First-principles data

We ran r2SCAN+rVV10 on Ag in an interstitial position (Ag$_{\mathrm{i}}$) in cubic Mg$_6$SnSe$_8$ (#225) (remark: may include the filling of a band) and found that its binding energy of one added Ag atom is -0.36 eV. When Ag in an interstitial position (Ag$_{\mathrm{i}}$) in monoclinic Lu$_3$InCr$_6$O$_{24}$ (#5) is calculated with DFT (r2SCAN) (remark: may include the filling of a band), the binding energy of one added Ag atom is 0.15 eV. When Ag in an interstitial position (Ag$_{\mathrm{i}}$) in monoclinic Mg$_{30}$SiTe$_{32}$ (#8) is calculated with r2SCAN+rVV10, the binding energy of one added Ag atom is 0.16 eV, the volume that one added Ag atom takes up is 25.6 Å³ and the change of the cell's net moment with one Ag atom added is 1 μB. When Ag in an interstitial position (Ag$_{\mathrm{i}}$) in tetragonal Cd$_{14}$TiTe$_{16}$ (#111) is calculated with r2SCAN+rVV10, the binding energy of one added Ag atom is -0.10 eV, the volume that one added Ag atom takes up is 21.6 Å³ and the change of the cell's net moment with one Ag atom added is 1 μB. We ran r2SCAN+rVV10 on Ag in an interstitial position (Ag$_{\mathrm{i}}$) in tetragonal HgIn$_2$TiS$_6$ (#141) (remark: may include the filling of a band) and found that its binding energy of one added Ag atom is 0.96 eV. We ran DFT (r2SCAN) on interstitial Ag in GaSnF7 (Imma) (remark: may include the filling of a band) and found that its binding energy of one added Ag atom is -1.62 eV. When interstitial Ag in Li8Cd4InSn2SbTe16 (P-4m2) is calculated with r2SCAN+rVV10 (remark: may include the filling of a band), the binding energy of one added Ag atom is -0.03 eV. When interstitial Ag in In2Te2Se (Cc) is calculated with r2SCAN+rVV10 (remark: may include the filling of a band), the binding energy of one added Ag atom is -0.83 eV. When Ag in an interstitial position (Ag$_{\mathrm{i}}$) in monoclinic GdTa$_3$O$_9$ (#11) is calculated with DFT (r2SCAN) (remark: may include the filling of a band), the binding energy of one added Ag atom is -2.77 eV. We ran r2SCAN+rVV10 on Ag in an interstitial position (Ag$_{\mathrm{i}}$) in tetragonal PbHgZn$_5$In$_8$Se$_{20}$ (#82) and found that its binding energy of one added Ag atom is 0.13 eV, its volume that one added Ag atom takes up is 34.8 Å³ and its change of the cell's net moment with one Ag atom added is 0.99 μB. We ran r2SCAN+rVV10 on Ag in an interstitial position (Ag$_{\mathrm{i}}$) in rhombohedral Li$_2$PbCd$_{21}$Se$_{24}$ (#146) and found that its binding energy of one added Ag atom is -0.04 eV, its volume that one added Ag atom takes up is 12.0 Å³ and its change of the cell's net moment with one Ag atom added is 1 μB.